Within r2SCAN ΔSCF on r2SCAN+rVV10 geometries, a C atom (bonded to 3 H and In; one of 3 alike) of intact adsorbed InMe3 on α-quartz SiO2(10-10) bearing 7.6 vicinal Si-OH per nm² (coverage 0.76 per nm²) (remark: its lab check passed, but had no case like this) is found to have a core-level C 1s binding energy (from the vacuum level of the adsorbate-free surface, calibrated to one measured line) of 288.95 eV.

A surface C atom (bonded to H and 3 C; 0.1 Å above the adsorbate-free surface's top heavy atom) beside reacted Hf(NMe2)4 (split into C8H23HfN4 (on C) and H (on C)) on bare diamond(100), with symmetric dimers (2×1) (coverage 0.99 per nm²) was studied in r2SCAN ΔSCF on r2SCAN+rVV10 geometries (remark: its lab check passed, but had no case like this; other products may be lower), where its core-level C 1s binding energy (from the vacuum level of the adsorbate-free surface, calibrated to one measured line) equals 290.25 eV, its core-level C 1s binding-energy shift (relative to the substrate's own line) equals -0.70 eV, its initial-state part of the C 1s shift (relative to the substrate's own line) equals -0.81 eV and its final-state (screening) part of the C 1s shift (relative to the substrate's own line) equals 0.11 eV.

Within PBEsol ΔSCF on r2SCAN+rVV10 geometries, a C atom (in C8H13Pt; bonded to H, 2 C and Pt; one of 2 alike) of reacted Pt(MeCp)Me3 (split into C8H13Pt (on Ga and N) and CH3 (on Ga)) on clean (10-10)-oriented GaN surface (coverage 1.01 per nm²) (remark: its lab check passed, but had no case like this; other products may be lower) is found to have a core-level C 1s binding energy (from the vacuum level of the adsorbate-free surface, calibrated to one measured line) of 289.80 eV.

Within HSE06 ΔSCF on r2SCAN+rVV10 geometries, a C atom (in C2H5Zn; bonded to 2 H, C and Zn) of reacted ZnEt2 (split into C2H5Zn (on Ge) and C2H5 (on Si)) on buckled-dimer Si0.5Ge0.5(100)p(2×2) surface without adsorbates (coverage 0.82 per nm²) (remark: its lab check passed, but had no case like this; one random arrangement of the alloy; other products may be lower) is found to have a core-level C 1s binding energy (from the vacuum level of the adsorbate-free surface, calibrated to one measured line) of 288.77 eV.

Within PBEsol ΔSCF on r2SCAN+rVV10 geometries, a C atom (in C6H18N3Sn; bonded to 3 H and N; one of 6 alike) of the adsorbed product of the step Ge-H* + Sn(NMe2)4 → Ge-Sn(NMe2)3* + HNMe2 on Ge(100)-(2×1), with one H on each dimer atom (coverage 0.78 per nm²) (remark: its lab check passed, but had no case like this; the product may have lower forms) is found to have a core-level C 1s binding energy (from the vacuum level of the adsorbate-free surface, calibrated to one measured line) of 289.77 eV.

A C atom (in C12H29N3Ta; bonded to 2 H, N and C; 2.4 Å above the adsorbate-free surface's top heavy atom; one of 3 alike) of the adsorbed product of the step O-H* + Ta(NtBu)(NEt2)3 → O-Ta(NtBu)(NEt2)2* + HNEt2 on La2O3(0001) (hexagonal, hydroxylated, 10.0 OH/nm²) (coverage 0.83 per nm²) was studied in HSE06 ΔSCF on r2SCAN+rVV10 geometries (remark: its lab check passed, but had no case like this; one of several forms of this termination; the surface is metastable, as it has a lower form; the product may have lower forms; a little less sure, as it converged slowly), where its core-level C 1s binding energy (from the vacuum level of the adsorbate-free surface, calibrated to one measured line) equals 289.48 eV.

Within RPBE ΔSCF on r2SCAN+rVV10 geometries, a C atom (bonded to 2 C and 2 Co) of intact adsorbed dicobalt hexacarbonyl tert-butylacetylene on distorted cubic TaN(100) without adsorbates (coverage 0.65 per nm²) (remark: its lab check passed, but had no case like this; the thin slab distorts; the surface is metastable, as it has a lower form; a lower magnetic state wasn't used; partly dissociated, with a bond stretched by over 18%; the slab is probably too thin, so it may be 0.4 eV off) is found to have a core-level C 1s binding energy (from the Fermi level, calibrated to one measured line) of 283.67 eV.

Within HSE06 ΔSCF on r2SCAN+rVV10 geometries, a C atom (bonded to H and 2 C, and to Al of the surface) of intact adsorbed MgCp2 on amorphous Al2O3 with 7.2 F per nm² (coverage 0.90 per nm²) (remark: its lab check passed, but had no case like this; one small patch, and a learned potential made the glass; the surface is metastable, as it has a lower form; partly dissociated, with a bond stretched by over 18%; a bond of the surface opens) is found to have a core-level C 1s binding energy (from the vacuum level of the adsorbate-free surface, calibrated to one measured line) of 290.94 eV.